* CuAl$_{3}$PN$_{5}$(10$\bar{2}$) slab (space group #4): r2SCAN meta-GGA surface energy γ 1.9 J m⁻²
* NaPd$_{2}$Pt$_{6}$Si$_{6}$(001) slab (space group #35): r2SCAN meta-GGA surface energy γ 1.1 J m⁻²
* NiIrSn$_{2}$(120) slab (space group #58), non-spin-polarized: r²SCAN+rVV10 surface energy γ 1.6 J m⁻²
* Pt5Si4 (space group P21/m), (11-3) surface: DFT-LDA surface energy γ 1.7 J m⁻²
* Sc2Co3Al (space group P63/mmc), (0001) surface: r2SCAN meta-GGA surface energy γ 1.9 J m⁻²
* ordered Hf$_{0.75}$Zr$_{2.25}$O(11$\bar{2}$6) slab (space group #155): r2SCAN meta-GGA surface energy γ 1.8 J m⁻²
* LiInSiO4 (space group Pnma), (101) surface: r2SCAN meta-GGA surface energy γ 1.1 J m⁻²
* V$_{3}$Re$_{3}$OsGe(41$\bar{5}$0) slab (space group #166): r2SCAN meta-GGA surface energy γ 3.1 J m⁻²
* ordered NaGa$_{0.5}$Al$_{0.5}$Te$_{2}$(110) slab (space group #121): r²SCAN+rVV10 (remark: may be polar) surface energy γ 0.7 J m⁻²
* Ti$_{4}$HgCdZn$_{2}$B$_{7}$(0001) slab (space group #164): r2SCAN meta-GGA surface energy γ 0.2 J m⁻²
* CdIn$_{2}$GeN$_{4}$(120) slab (space group #31): r2SCAN meta-GGA surface energy γ 1.5 J m⁻²
* HfPt$_{5}$Al$_{2}$(112) slab (space group #139): r2SCAN meta-GGA surface energy γ 1.9 J m⁻²
* antimony triazide(101) slab (space group #2): r²SCAN+rVV10 surface energy γ 0.2 J m⁻²
* Ac$_{3}$AsS$_{3}$(31$\bar{4}$2) slab (space group #161): r2SCAN meta-GGA surface energy γ 0.8 J m⁻²
* TaIr$_{4}$Si(203) slab (space group #11): r2SCAN meta-GGA surface energy γ 2.5 J m⁻²
* CaCu2O2 (space group I41/amd), (100) surface: r2SCAN meta-GGA (remark: may be polar) surface energy γ 1.0 J m⁻²
* YMoN$_{2}$(112) slab (space group #62): r2SCAN meta-GGA surface energy γ 1.9 J m⁻²
* NiAl7 (space group Fm-3m), (111) surface, no spin: r2SCAN meta-GGA surface energy γ 0.9 J m⁻²
* AgBO2 (space group Cc), (110) surface: r2SCAN meta-GGA (remark: may be polar) surface energy γ 0.5 J m⁻²
* NiPtZn$_{2}$(102) slab (space group #123), non-spin-polarized: r2SCAN meta-GGA surface energy γ 1.5 J m⁻²
* magnesium oxide(10$\bar{1}$1) slab (space group #187): r2SCAN meta-GGA (remark: may be polar) surface energy γ 1.9 J m⁻²; vs measured: MgO (Fm-3m): mean surface energy = 1 J/m² (298 K)
* ZnTiSiO$_{5}$(010) slab (space group #9): r2SCAN meta-GGA surface energy γ 1.3 J m⁻²
* Be3ReO3N2H (space group Pm), (001) surface: r²SCAN+rVV10 surface energy γ 0.7 J m⁻²
* GaGeSe$_{4}$(213) slab (space group #121): r²SCAN+rVV10 surface energy γ 0.3 J m⁻²
* half-Heusler yttrium platinum antimonide(100) slab: r²SCAN+rVV10 surface energy γ 1.4 J m⁻²
* Ba$_{3}$Sc$_{2}$Te$_{2}$O$_{12}$(310) slab (space group #224): r2SCAN meta-GGA (remark: may be polar) surface energy γ 1.2 J m⁻²
* tin disulfide(100) slab (space group #227): r²SCAN+rVV10 surface energy γ 0.5 J m⁻²
* CaY$_{3}$MgInSe$_{8}$(021) slab (space group #31): r²SCAN+rVV10 surface energy γ 0.7 J m⁻²
* BeSnAs2 (space group Pna21), (320) surface: r2SCAN meta-GGA (remark: perhaps lowered by a distortion) surface energy γ 0.8 J m⁻²
* Mg$_{2}$NiW$_{2}$TeO$_{12}$(010) slab (space group #13): r2SCAN meta-GGA surface energy γ 0.8 J m⁻²
* KCuZrSe$_{3}$(001) slab (space group #63): r2SCAN meta-GGA surface energy γ 0.4 J m⁻²
* ordered SnTe$_{0.125}$S$_{0.875}$(12$\bar{3}$2) slab (space group #146): r²SCAN+rVV10 surface energy γ 0.3 J m⁻²